Simulation summary

Calculations on Sr6Al4As5P3 (P1) with r2SCAN+D3(BJ)-ATM (remark: doubtful: it includes the strain energy of another functional's geometry) yield a formation energy from the elements of -1.19 eV atom⁻¹.
With AM05, we obtain for V3Ge2Sn (Imm2) (remark: doubtful: it relaxed to a cell whose proportions differ from the given one's by over 8%) a formation energy from the elements of 0.19 eV atom⁻¹.
Calculations on orthorhombic CaHN (Pnma) with r2SCAN yield a formation energy from the elements of -0.93 eV atom⁻¹.
Calculations on trigonal Ta$_{3}$NbW$_{2}$C$_{3}$ (P3m1) with optB86b-vdW yield a formation energy from the elements of -0.44 eV atom⁻¹.
Calculations on TaPdGe2 (P4/nmm) with PBEsol yield a formation energy from the elements of -0.32 eV atom⁻¹.
Calculations on cubic ZrCu$_{2}$Ga (Fm$\bar{3}$m) with PET-OMat-S (machine-learned potential) yield a formation energy from the elements of -0.30 eV atom⁻¹.
Calculations on GaAlBi2 (R3m) with vdW-DF yield a formation energy from the elements of -0.05 eV atom⁻¹.
Calculations on monoclinic W$_{2}$TiS$_{5}$Te (Cm) with rVV10 yield a formation energy from the elements of -0.85 eV atom⁻¹.